Task: estimate the LAK on r²SCAN geometries result for an H atom (of a hydroxyl; nearest O at 0.986 and 1.78 Å; its O has Zn at 2.04 Å (which has 4 O), In at 2.29 Å (6 O), In at 2.45 Å (6 O)) at interstitial H (charge -1; as a hydroxyl; nearest metals Zn at 2.4 Å, Ga at 2.7 Å, In at 2.8 Å, In at 2.9 Å and Zn at 3.3 Å) in amorphous InGaZnO4 (remark: such values missed their lab check, which had only other elements; a learned potential made the glass; metals trap two of the electrons, and in HSE06 such forms are almost never as stable as charge +1; includes a lasting rearrangement of the glass).
Answer: ²H C_Q 0.229 MHz and quadrupole asymmetry parameter η 0.04